Task: estimate the LAK on r²SCAN geometries result for an O atom (bonded to 1 In, 2 Ga and 1 Zn at 1.83 to 2.42 Å) in amorphous 2:3:1 indium-gallium-zinc oxide (defect-free, quenched sample 7) (remark: such values missed their lab check; a learned potential made the glass).
Answer: ¹⁷O quadrupolar coupling constant C_Q 3.98 MHz

Q: What does r²SCAN give for Al-site Au in the core of the 90° Al-core Shockley partial in cubic AlSb (space group #216) (Burgers vector 1/6⟨112⟩, line along ⟨110⟩, glide plane (111), core structure: glide set, with the double-period reconstruction, one defect per 17.5 Å of line) (remark: this method missed its lab check in Si)?
A: The defect–dislocation interaction energy at E_F = E_g/2 above the VBM, attraction counted as positive, charge 0 at the core and -2 in bulk is 1.06 eV, the dislocation binding energy of the defect with charge 0, positive if attractive is 1.60 eV and the dislocation binding energy of the defect with charge -2, positive if attractive is -0.13 eV.